{"compound": "gallium(II) selenide", "system": "2D sheet, 2L, parallel, top-layer Se over bottom-layer Ga", "method": "rev-vdW-DF2", "remark": "doubtful: differences from other cells or methods may come from unequal k-meshes, smearings or other settings", "bilayer binding energy [J m⁻²]": 0.237}
{"compound": "hafnium disulphide", "system": "2D sheet, bilayer, 180° twist, S on top of Hf", "method": "PBE+D3(BJ)", "bilayer binding energy [J m⁻²]": 0.355}
{"compound": "indium monotelluride", "system": "2D sheet, bilayer, 180° twist, Te on top of In", "method": "PBE+D3(BJ)", "bilayer binding energy [J m⁻²]": 0.299}
{"compound": "bismuth(III) telluride", "system": "2D sheet, parallel-stacked bilayer, Te on top of Te", "method": "PET-OMat-S+D3(BJ) (machine-learned potential)", "bilayer binding energy [J m⁻²]": 0.200}
{"compound": "Ge1 S1 Se1", "system": "2D sheet, bilayer, 180° twist, S on top of Se", "method": "PET-OMat-S+D3(BJ) (machine-learned potential)", "bilayer binding energy [J m⁻²]": 0.213}
{"compound": "Ga1 In1 S2", "system": "2D sheet, bilayer, 180° twist, S on top of In", "method": "MACE-MPA-0+D3(BJ) (machine-learned potential)", "bilayer binding energy [J m⁻²]": 0.344}
{"compound": "indium monosulfide", "system": "2D sheet, 2L, θ = 180°, S-over-hollow registry", "method": "MACE-MPA-0+D3(BJ) (machine-learned potential)", "bilayer binding energy [J m⁻²]": 0.300}
{"compound": "platinum diselenide", "system": "2D sheet, bilayer, 180° twist, Se above subsurface Se", "method": "DFT-LDA", "bilayer binding energy [J m⁻²]": 0.275}
{"compound": "Bi1 Sb1 Te3", "system": "2D sheet, bilayer, 180° twist, Te above subsurface Te", "method": "PET-MAD-S 1.6+D3(BJ) (machine-learned potential)", "bilayer binding energy [J m⁻²]": 0.315}
{"compound": "S1 Se1 Sn1", "system": "2D sheet, bilayer, 180° twist, S on top of Se", "method": "r2SCAN+D3(BJ)", "bilayer binding energy [J m⁻²]": 0.165}
{"compound": "Bi1 Sb1 Se1 Te2", "system": "2D sheet, 2L, parallel, top-layer Te over bottom-layer Se", "method": "r2SCAN+D3(BJ)", "bilayer binding energy [J m⁻²]": 0.313}
{"compound": "tin(IV) sulfide", "system": "2D sheet, bilayer, parallel stacking, S above subsurface S", "method": "PBE+D3(BJ)", "bilayer binding energy [J m⁻²]": 0.309}
{"compound": "molybdenum diselenide", "system": "2D sheet, parallel-stacked bilayer, Se on top of Se", "method": "DFT-LDA", "bilayer binding energy [J m⁻²]": 0.084}
{"compound": "titanium(IV) sulfide", "system": "2D sheet, 2L, parallel, top-layer S over bottom-layer Ti", "method": "vdW-DF-cx", "bilayer binding energy [J m⁻²]": 0.356}
{"compound": "cadmium(II) bromide", "system": "2D sheet, bilayer, 180° twist, Br on top of Br", "method": "PBE+D3(BJ)", "bilayer binding energy [J m⁻²]": 0.130}
{"compound": "InGaSSe", "system": "sheet, two layers, parallel, Se over S", "method": "PBE+D3(BJ)", "bilayer binding energy [J m⁻²]": 0.196}
{"compound": "Ge1 Sb2 Se4", "system": "2D sheet, 2L, parallel, top-layer Se over bottom-layer Sb", "method": "DFT-LDA", "bilayer binding energy [J m⁻²]": 0.221}
{"compound": "Y2Te2Se", "system": "sheet, two layers, turned 180°, Te over Te", "method": "r2SCAN+D3(BJ)-ATM", "bilayer binding energy [J m⁻²]": 0.150}
{"compound": "I1 P1 Zn2", "system": "2D sheet, bilayer, 180° twist, I on top of P", "method": "PBE+D3(BJ)", "bilayer binding energy [J m⁻²]": 0.228}
{"compound": "indium monoselenide", "system": "2D sheet, bilayer, parallel stacking, Se above a hollow site", "method": "PET-MAD-S 1.6+D3(BJ) (machine-learned potential)", "bilayer binding energy [J m⁻²]": 0.293}
{"compound": "Mo1 S1 Te1", "system": "2D sheet, 2L, θ = 180°, S-over-hollow registry", "method": "DFT-LDA", "bilayer binding energy [J m⁻²]": 0.186}
{"compound": "O3 P1 V1", "system": "2D sheet, bilayer, parallel stacking, O above subsurface O", "method": "PBE+D3(BJ)", "remark": "doubtful: the cells may be in different spin or electronic states, so their differences needn't come from the stated change", "bilayer binding energy [J m⁻²]": -0.844}
{"compound": "S1 Se1 Zr1", "system": "2D sheet, bilayer, 180° twist, S on top of S", "method": "PET-MAD-S 1.6+D3(BJ) (machine-learned potential)", "bilayer binding energy [J m⁻²]": 0.328}
{"compound": "Se1 Te1 W1", "system": "2D sheet, bilayer, 180° twist, Te on top of Se", "method": "PET-OMat-S+D3(BJ) (machine-learned potential)", "bilayer binding energy [J m⁻²]": 0.392}
{"compound": "MoSSe", "system": "sheet, two layers, turned 180°, S over Se", "method": "vdW-DF-C09", "bilayer binding energy [J m⁻²]": 0.335}
{"compound": "Bi2Se2Te", "system": "sheet, two layers, turned 180°, Se over Se", "method": "PBE+D3(BJ)", "bilayer binding energy [J m⁻²]": 0.208}
{"compound": "MgI2", "system": "sheet, two layers, turned 180°, I over I", "method": "PET-MAD-S 1.6+D3(BJ) (machine-learned potential)", "bilayer binding energy [J m⁻²]": 0.127}
{"compound": "ZrS2", "system": "sheet, two layers, turned 180°, S over Zr", "method": "PET-MAD-S 1.6+D3(BJ) (machine-learned potential)", "bilayer binding energy [J m⁻²]": 0.323}
{"compound": "S1 Sb2 Se1 Te1", "system": "2D sheet, 2L, parallel, top-layer Te over bottom-layer Sb", "method": "PET-OMAD-S+D3(BJ) (machine-learned potential)", "bilayer binding energy [J m⁻²]": 0.640}
{"compound": "tungsten disulphide", "system": "2D sheet, bilayer, 180° twist, S on top of W", "method": "rev-vdW-DF2", "bilayer binding energy [J m⁻²]": 0.400}
{"compound": "S1 Se1 Si1", "system": "2D sheet, parallel-stacked bilayer, Se on top of Se", "method": "PET-OMAD-S+D3(BJ) (machine-learned potential)", "bilayer binding energy [J m⁻²]": 0.512}
{"compound": "zirconium monochloride", "system": "2D sheet, 2L, parallel, top-layer Cl over bottom-layer Zr", "method": "DFT-LDA", "bilayer binding energy [J m⁻²]": 0.204}